Within PET-OMat-S (machine-learned potential), Li substituting for Ni in Ru2PtNiAl4 (P4/mmm) (1 in 4) is found to have a substitution energy of 0.80 eV.